a Ge vacancy near the interface of SiO2 on Si0.75Ge0.25(110) strained to Si, 2.6 Å into the Si0.75Ge0.25 from interface 2, at a site bonded to 4 Si; HSE06 hybrid DFT (remark: one site in one model; one charge is only metastable; this method missed its lab check); -1/-2 CTL relative to the Si$_{0.75}$Ge$_{0.25}$ VBM: 0.92 eV; depth of the (-1/-2) level below the Si$_{0.75}$Ge$_{0.25}$ conduction band minimum: -0.02 eV; trap energy E$_{T}$ − E$_{V}$ for the -1/-2 transition, with respect to the a-SiO$_{2}$ valence band: 4.78 eV; E$_{c}$ − E(-1/-2), amorphous SiO$_{2}$: 2.69 eV